First-principles data

* Y diffusion along the coincidence interface of Rh(111) with O-terminated α-quartz SiO2(0001), matched at 13:4 surface cells, rotated by 13.9°, SiO2 strained by -1.5% and -1.5%: DFT (r2SCAN) (remark: this method missed its lab check; an idealized interface; metastable, as the host can rebuild around the defect; the defect probably lies lower away from the interface) ΔE of the Y interstitial or interstitialcy vs. the most stable Y configuration there 0.89 eV